Formula & Symmetry & Method & Result \\
\hline
LaAgC2O6 & Pmc21 & PBE0 & V/N 13 A^3/atom \\
YAuBi & F-43m & r²SCAN & lowest E_f (antisite pair) 0.06 eV \\
(10-12)-oriented CuLuSi surface & P63/mmc & r²SCAN & energy of hydrogen adsorption with the regularized-restored SCAN (r²SCAN) functional -1.16 eV; r2SCAN-calculated adsorption energy E_ads for CH3 -0.39 eV; E_ads(H) − E_ads(CH3) (r²SCAN) -0.78 eV \\
Mn7Ba24SiO40 & I-4m2 & HSE06 & calculated energy band gap 2.8 eV \\